Calculated properties

## gaseous BBr2, name: boron dibromide
binary-encounter-Bethe (BEB) theory on Hartree-Fock orbitals with an ωB97M-V threshold results
remark: this method missed its lab check
peak electron-impact TICS: 9.59 Å²

## C1 Nb1 (Fm-3m, no. 225), vacancy-mediated Ag diffusion, substitutional on the C site, paired with V_C
RPBE on r2SCAN geometries results
remark: not checked against measurements; the ideal crystal is unstable in this method; activation energies built on it missed their lab check
3D migration barrier: 2.91 eV
E$_{saddle}$,max (solute hops) − E$_{min}$ (solute–vacancy pair): 2.75 eV

## monoclinic ZrO$_{2}$, O-site vacancy neighboring a substitutional Ga impurity at the Zr site, charge -2, spin 1/2, on the O site with 3 Zr at a mean 2.09 Å, about C1 symmetry, nucleus: O with 4 Zr at 2.15 to 2.27 Å, 3.98 Å from the atom with the most spin
HSE06 results
¹⁷O Fermi contact term: -1.93 MHz
¹⁷O anisotropic HFCC A$_{aniso}$ (A∥ = A$_{iso}$ + 2A_aniso): -2.49 MHz
C$_{Q}$(¹⁷O): -0.61 MHz
EFG asymmetry (V$_{xx}$ − V$_{yy}$)/V$_{zz}$: 0.22
spin density integrated over the atom's Voronoi cell: 0.031 electrons
p-orbital spin population in the atom's PAW sphere: 0.009 electrons

## 4H-SiC (P6$_{3}$mc, no. 186), N at an interstitial site neighboring a substitutional Ti impurity at the Si site, 4H polytype, charge +2, spin 1/2, on the quasi-cubic site of Si, about Cs symmetry, nucleus: C with 4 Si at 1.84 to 1.89 Å, 3.76 Å from the atom with the most spin, mean of 2 alike
HSE06 results
principal ¹³C hyperfine coupling constant of smallest magnitude: 7.17 MHz
principal ¹³C hyperfine coupling constant of intermediate magnitude: 7.21 MHz
largest-magnitude principal value of the ¹³C hyperfine tensor: 14.2 MHz
core-polarization contribution to the ¹³C isotropic hyperfine coupling constant: -2.10 MHz

## the first intermediate in the aqueous cleavage of the Si-O bond of Si(OH)3-OSi(OH)2F (a cluster model of SiO2) by water, 3 further explicit waters, in pure water, associative path; at this point: adduct
B3LYP-D4/C-PCM results
Si(central)–O(leaving) bond length: 1.652 angstrom

## amorphous 4:1:1 indium-gallium-zinc oxide, In atom (bonded to 4 O; to 6 O without the defect; 2.55 Å from the defect) at an O vacancy with one H 4.1 Å away (charge -1; as H on metal; the missing O was bonded to 3 In and 1 Ga; the metals nearest to the vacant site are In at 1.6 Å, In at 1.7 Å, In at 2.5 Å, In at 3.3 Å and In at 3.4 Å)
HSE06 on r2SCAN geometries results
remark: such values missed their lab check, which had only other elements; a learned potential made the glass; it may ionize in a larger cell; metals trap two of the electrons, and in HSE06 such forms are almost never as stable as charge +1
¹¹⁵In nuclear quadrupole coupling constant (C_Q): 232 MHz

## SiH2I2 adsorbed on Co/Si-terminated CoSi(100) precovered with 5.1 I per nm², 1.17 nm² cell
rev-vdW-DF2 results
remark: it may split as it lands; the search may have missed a lower arrangement of the layer
total net Bader charge summed over the adsorbate atoms: -0.01 e
adsorbate-induced work function change: 0.17 eV
ω$_{max}$ of the adsorbate (harmonic): 2202 cm⁻¹

## a single Bi adatom on bare NiSi(010), in the setting Pnma, whose b is the shortest axis
RPBE results
remark: the same calculation in r2SCAN+rVV10 missed its lab check on barriers; probably depends on the cell's size; the thin slab distorts; the surface is metastable, as it has a lower form
ΔE$_{hop}$, easy direction: 0.416 eV

## surface I-transfer reaction Al(N(CH$_{3}$)$_{2}$)3* + ZrI$_{4}$* → Al(N(CH$_{3}$)$_{2}$)3I* + ZrI$_{3}$* on ZrAl$_{3}$(110) (D023 structure, Al-terminated)
harmonic transition-state theory on optB88-vdW//rev-vdW-DF2 results
remark: the same calculation in rev-vdW-DF2 missed its lab check on barriers; a lower path, on which other bonds change too, may exist
log10 k$_{fwd}$ (s⁻¹ per site, unit coverages) at 200 °C: -2.8
log10 k$_{fwd}$ (s⁻¹ per site, unit coverages) at 300 °C: -0.1
log10 k$_{fwd}$ (s⁻¹ per site, unit coverages) at 400 °C: 1.8
300 °C reverse rate constant per site at unit coverages, log10(k/s⁻¹): 5.1

## zinc-blende AlP, substitutional O impurity at the P site, charge state +1, O relaxed off-center
r2SCAN + T-matrix results
remark: not checked against measurements; the defect's scattering is probably a little low; a charged defect's resonance can depend on the cell's size
lowest resonance frequency of phonon scattering from scattering phase shifts, sharp and broad resonances alike: 6.5 THz

## regular Si atom (as a self-trapping site) near the interface of La-doped HfO2/SiO2 on Si(001), 2.0 Å into the amorphous SiO2 from interface 4, the lower (001) face of Si against SiO2, at a site bonded to 4 O, Fermi level at the VBM of Si
HSE06 results
remark: one site in one model; not checked against measurements
E$_{f}$(0) vs. as-built neutral site: 0.00 eV

## clean monoclinic HfO$_{2}$(-111) surface, surface O atom (bonded to 2 Hf, and to Ta of the adsorbate; 0.2 Å above the adsorbate-free surface's top heavy atom) beside the adsorbed product of the step Ta(NMe2)5 → Ta(NMe2)4* + NMe2*, at a coverage of 0.76/nm²
HSE06 ΔSCF on r2SCAN+rVV10 geometries results
remark: its lab check passed, but had no case like this; the product may have lower forms
O 1s BE (vs. E$_{vac}$ of the adsorbate-free surface, one-point calibration to experiment): 535.47 eV
O 1s core-level shift with respect to the substrate line: -0.01 eV

## (100) surface of Si$_{0.5}$Ge$_{0.5}$, reconstructed p(2×2) with buckled dimers and initially bare, after adsorbing 6.5 HF per square nanometre, A = 1.23 nm² per surface cell
r2SCAN+rVV10 results
remark: a rebuilt layer, which a real surface needn't reach; one random arrangement of the alloy
average F-Si distance for added F with 1 bonded Si neighbors: 1.584 angstrom

## W (Im-3m, no. 229), atomic N_ads on the (110) face, surface: vicinal (5 4 -1) (no reconstruction), step-edge direction: [1-11], terrace width: 11.6 Å, coverage: 1 N per 8.2 Å of step, adsorption site: step, coordination: 2 W (step edge) + 1 W (step foot)
PBEsol results
vertical position with respect to the bulk-terminated step edge (positive upward): -0.01 angstrom
lateral offset from the unrelaxed step edge toward the lower terrace: 1.16 angstrom
minimum N-W distance: 1.94 angstrom

## a rearranged form of amorphous Ta2O5 with OH, after adsorbing 0.8 HCl per nm², 1.27 nm² cell
r2SCAN+rVV10 results
remark: from a provisional projection; one patch of a glass that a learned potential made; the starting surface has a lower form
arithmetic mean of the Cl-Ta ICOHP over added Cl atoms bonded to 1 Ta: -3.68 eV
mean BO(Cl–Ta) by ICOBI, added Cl bonded to 1 Ta: 0.60

## α-cristobalite SiO2(101) with 4.9 single silanols per nm², band of the torsion of OH bonded to Si (the lower in wavenumber of 2 such; one mode per cell) at the reacting site after the step O-SiMe3* + SiH2(NEt2)2 → O-SiH2(NEt2)* + SiMe3(NEt2) (earlier: SiMe3(NMe2) binds at O-H and loses NMe2 as HNMe2), 1.6 nm² cell
PBEsol results
remark: not checked against measurements; the product may have lower forms; rough, from few k-points
IR band intensity per simulation cell (sum over both field directions parallel to the surface): 67 km/mol

## amorphous In-Ga-Zn oxide (In:Ga:Zn = 3:2:1), O atom (bonded to 1 In and 2 Ga; 2.63 Å from the defect) at interstitial H (charge -1; as a hydroxyl; nearest metals Ga at 2.6 Å, Ga at 2.6 Å, In at 2.6 Å, Ga at 2.6 Å and In at 2.7 Å)
LAK on r2SCAN geometries results
remark: such values missed their lab check; a learned potential made the glass; it may ionize in a larger cell; metals trap two of the electrons, and in HSE06 such forms are almost never as stable as charge +1
¹⁷O quadrupolar coupling constant C_Q: 5.07 MHz

## Os1 Si1 (Pm-3m, no. 221), freestanding (100) thin film (t = 0.44 nm), thickness 3 atomic layers, two Si-terminated surfaces, T = 300 K, I ∥ [010]
r²SCAN results
remark: not checked against measurements
ballistic conductance per unit width at E − E$_{F}$ = -0.2 eV: 4.64 G₀/nm
ballistic conductance per unit width at E − E$_{F}$ = -0.1 eV: 4.34 G₀/nm
ballistic conductance per unit width at E − E$_{F}$ = +0.1 eV: 4.83 G₀/nm
ballistic conductance per unit width at E − E$_{F}$ = +0.2 eV: 4.82 G₀/nm

## the reaction Ir(EtCp)(chd)* + H* → Ir(chd)* + EtCpH* on Ir(211), EtCpH: 1-ethylcyclopentadiene, chd: 1,3-cyclohexadiene
harmonic transition-state theory on r2SCAN+rVV10//rev-vdW-DF2 results
remark: the same calculation in rev-vdW-DF2 missed its lab check on barriers; an adsorbate's ring lies on the surface, and has nearly left its metal; close to its periodic image, so may depend on the cell's size; a lower path, on which other bonds change too, may exist; a much lower path may exist; only an estimate, as no saddle converged
log10 k$_{fwd}$ (s⁻¹ per site, unit coverages) at 200 °C: -11.4
log10 k$_{fwd}$ (s⁻¹ per site, unit coverages) at 300 °C: -6.9
log10 k$_{fwd}$ (s⁻¹ per site, unit coverages) at 400 °C: -3.8

## SiHI$_{2}$–H bond-breaking step SiH$_{2}$I$_{2}$* → SiHI$_{2}$* + H* on Si-terminated TaSi$_{2}$(10-12) with 7.9 CH$_{3}$O nm⁻² preadsorbed, lateral cell area: 1.53 nm²
harmonic transition-state theory on r2SCAN+rVV10//rev-vdW-DF2 results
remark: the same calculation in rev-vdW-DF2 missed its lab check on clean surfaces' barriers; the surface itself rearranges; the layer rearranges into a lower form than its reference; an adsorbed state may be short-lived; it may split as it lands; the layer has a lower arrangement that the search missed; counts from the reactant's rearranged layer; the top may be too high, as its layer is in a higher form than the reactant's; the search may have missed a lower arrangement of the layer; may include a further rebuilding of the surface
log10 of the rate constant of the forward reaction in s⁻¹ at 200 °C: -3.4
log10 of the rate constant of the forward reaction in s⁻¹ at 300 °C: -0.6
log10 of the rate constant of the forward reaction in s⁻¹ at 400 °C: 1.4

## amorphous In-Ga-Zn oxide (In:Ga:Zn = 2:3:1), Ga atom (bonded to 5 O at 1.84 to 2.27 Å), defect-free, quenched sample 8
HSE06 on r2SCAN geometries results
remark: such values missed their lab check; a learned potential made the glass
⁷¹Ga C_Q: 18.0 MHz

## bare amorphous Al2O3, F atom (in F5W; bonded to W, and to Al of the surface; F-W 2.12 Å, F-surface Al 1.78 Å) of reacted WF6 (split into F5W (on Al and O) and F (on Al)), coverage 0.90 per nm²
PBEsol ΔSCF on r2SCAN+rVV10 geometries results
remark: its lab check passed, but had no case like this; one small patch, and a learned potential made the glass; other products may be lower; less sure, as electrons probably drifted into a level that the hole pulls down
F 1s BE (vs. E$_{vac}$ of the adsorbate-free surface, one-point calibration to experiment): 692.58 eV

## amorphous 3:1:2 indium-gallium-zinc oxide, O atom (bonded to 3 In and 1 Zn; 1.93 Å from the defect) at interstitial H (charge -1; as a hydroxyl; nearest metals In at 2.5 Å, In at 2.6 Å, Zn at 2.6 Å, Zn at 2.7 Å and Zn at 2.7 Å)
r²SCAN results
remark: not checked against measurements; a learned potential made the glass; metals trap two of the electrons, and in HSE06 such forms are almost never as stable as charge +1; includes a lasting rearrangement of the glass; without the cell's charged background, about 0.2 eV higher per unit of positive charge; with the core hole its sign may differ
O 1s XPS binding energy shift (initial-state approximation) referenced to the mean of all O sites in the defect-free film: 0.20 eV
initial-state O 1s core-level shift (CLS) from the same atom's binding energy in the pristine structure: 0.23 eV

## the gas-phase ion-pair formation e⁻ + CoH(iPr-amd) → Co(iPr-amd)⁺ + H⁻ + e⁻, iPr-amd: N,N'-diisopropylacetamidinato
PBE0-D3(BJ)//ωB97X-D3(BJ) results
remark: not checked against measurements
thermochemical threshold at 0 K: 8.18 eV

## Si on Ga's site with added H near the interface of Al2O3 on Al0.25Ga0.75N(0001), interface 1 (Al$_{2}$O$_{3}$ on Ga-polar Al$_{0.25}$Ga$_{0.75}$N(0001)), 3.4 Å into the Al$_{0.25}$Ga$_{0.75}$N
HISS results
remark: one site in one model; the passivant doesn't stay bonded at the defect; the same calculation in HSE06 missed its lab check
defect transition level (+2/0) above E$_{V}$ of Al$_{0.25}$Ga$_{0.75}$N: 3.13 eV

## F adatom on freestanding monolayer 2H-MoS$_{2}$ under 4% biaxial tensile strain
rev-vdW-DF2 results
remark: depends on the cell's size; not checked against measurements
E$_{f}$(q = 0), F$_{2}$ gas reference: -0.61 eV

## a-InGaZnO$_{4}$ (6.9 OH/nm²), C atom (bonded to H and 2 C; one of 3 alike) of intact adsorbed pyridine, at a coverage of 0.86/nm²
r2SCAN ΔSCF on r2SCAN+rVV10 geometries results
remark: not checked against measurements; one small patch, and a learned potential made the glass; the surface is metastable, as it has a lower form; a bond of the surface opens
C 1s core-level shift relative to C bonded to H and 2 C in gas-phase pyridine, averaged over 3 such atoms: -0.57 eV
initial-state part of the C 1s shift (relative to C bonded to H and 2 C in gaseous pyridine, a mean over 3 such atoms): 0.53 eV
final-state (screening) part of the C 1s shift (relative to C bonded to H and 2 C in gaseous pyridine, a mean over 3 such atoms): -1.10 eV

## a-In-Zn-O (cation ratio In:Zn = 1:5), O atom (bonded to 1 In and 3 Zn at 1.88 to 2.22 Å), quenched, defect-free, sample ID 6
r²SCAN results
remark: such values missed their lab check; a learned potential made the glass; the sign means little, as η is near 1
¹⁷O quadrupolar coupling constant C_Q: 1.24 MHz
electric-field-gradient (EFG) asymmetry η: 0.91

## breaking of the germanium-germanium bond in Ge(OH)$_{3}$-GeH$_{3}$ (a molecular model of germanium) by the NH$_{2}$O⁻ ion in water, extra explicit waters: 3, etchant: 1 M, mechanism: associative
ωB97M-V/SMD//B3LYP-D4 results
remark: this method missed its lab check
electronic energy of the product complex relative to the isolated reactants: -86.5 kJ mol⁻¹

## In$_{0.5}$Ga$_{0.5}$As(110) (clean surface), N atom (bonded to 2 C, and to Ga of the surface) of intact adsorbed pyridine, at a coverage of 0.69/nm²
r2SCAN+rVV10 results
remark: the alloy is an ordered stand-in
r(N-C): 1.34 angstrom
N–Ga(surf) bond length: 2.10 angstrom
vertical position with respect to the top non-H surface atom prior to adsorption: 1.2 angstrom

## a-Si$_{2}$N$_{2}$O with coverages of 1.7 nm⁻² for NH$_{2}$, 3.4 nm⁻² for OH and 3.4 nm⁻² for NH, etch step (*N)(*O)2Si(NH2) + HF(g) → (*O)2SiF(NH2) + *NH (HF breaking the Si-N back bond), at the silicon atom that originally has 1.63 and 1.64 Å Si-O bonds and 1.71 and 1.72 Å Si-N bonds, losing the 1.72 Å bond, 1.18 nm² per cell
HSE06-D3(BJ)//r2SCAN+rVV10 results
remark: its edge-sharing tetrahedra may be unusually reactive; one patch of a glass that a learned potential made; one site of one small amorphous model; the surface is metastable, as it has a lower form
theoretical band gap of the thin slab with adsorbed products, including surface states: 5.14 eV

## O_i point defect near the interface of a-ZrO$_{2}$ on a-Al$_{2}$O$_{3}$, within amorphous Al$_{2}$O$_{3}$, 5.1 Å off interface 2, attached to 2 O in charge state q = +2, to 3 Al in charge state q = -2
HSE06 results
remark: one site in one model; a metastable level; the defect moves or rebonds away from this site; its depth differs with its charge; this method missed its lab check
ε(+1/0) − E$_{VBM}$, a-ZrO$_{2}$: 1.01 eV
E$_{C}$ − E$_{t}$ (+1/0, a-ZrO$_{2}$): 4.06 eV
ε(+1/0) − E$_{VBM}$, a-Al$_{2}$O$_{3}$: 0.70 eV
E$_{C}$ − E$_{t}$ (+1/0, a-Al$_{2}$O$_{3}$): 4.73 eV